DFT results

According to MACE-MPA-0 (machine-learned potential), ordered Sc₀.₇₅Al₀.₂₅N (space group R3̄m, no. 166) has a ΔHf of -1.74 eV/atom.
According to DFT (LDA), ordered Hf₀.₅Ti₀.₅N (space group P4/mmm, no. 123) has a ΔHf of -2.15 eV/atom.
According to optB88-vdW, BiSbSeTe₂ (space group P2/m, no. 10) has a ΔHf of -0.27 eV/atom.
According to r2SCAN+rVV10, Na2BaMgPNO8 (space group P3) (remark: doubtful: it includes the strain energy of another functional's geometry) has a ΔHf of -2.17 eV/atom.